Computed values

According to rSCAN, CsF<sub>6</sub>MgMnRb (Pmmm) (remark: doubtful: it includes the strain energy of another functional's geometry) has a mixing energy relative to Rb<sub>2</sub>MgMnF<sub>6</sub> and Cs<sub>2</sub>MgMnF<sub>6</sub> in the P4/mmm structure of 2.074 meV/atom.